Simulation summary

## La₂YScO₆ (space group R3)
PW91 results
remark: doubtful: it includes the strain energy of another functional's geometry
ΔE_mix vs. R3 Y₃ScO₆ and R3 La₃ScO₆: -38.59 meV per atom